When the gas-phase reaction between Ga(C2H5)3 and atomic Br yielding Ga(C2H4)(C2H5)2 and HBr by abstraction is calculated with transition-state theory with Eckart tunneling on ωB97M-V//ωB97X-D3(BJ) (remark: the pair may be trapped as a complex), the log₁₀ of the rate coefficient in cm³ molecule⁻¹ s⁻¹ at 100 °C in the high-pressure limit is -13.9, the log₁₀ of the rate coefficient in cm³ molecule⁻¹ s⁻¹ at 200 °C in the high-pressure limit is -13.5, the log₁₀ of the rate coefficient in cm³ molecule⁻¹ s⁻¹ at 300 °C in the high-pressure limit is -13.2 and the log₁₀ of the rate coefficient in cm³ molecule⁻¹ s⁻¹ at 400 °C in the high-pressure limit is -12.9.

We ran LAK on r2SCAN geometries on the nearest metal to an H on metal at an O vacancy holding one H (charge -1; with two electrons trapped on metals) in InGaZnO4 (amorphous, low density, 5.53 g/cm³) (remark: such values missed their lab check; a learned potential made the glass; most sites may ionize in a larger cell; some sites include a lasting rearrangement of the glass; most sites are probably less stable than at charge +1) and found that its average absolute value of e²qQ/h (C_Q) for ⁶⁷Zn at 8 such sites occupied by zinc is 26.2 MHz, its lower end of the range of ⁶⁷Zn C_Q magnitudes across 8 sites occupied by zinc is 14.0 MHz, its ⁶⁷Zn C_Q magnitude (max of 8 Zn sites) is 46.8 MHz and its standard deviation (1σ) of the magnitude of the ⁶⁷Zn quadrupolar coupling constant C_Q over 8 Zn sites is 11.2 MHz.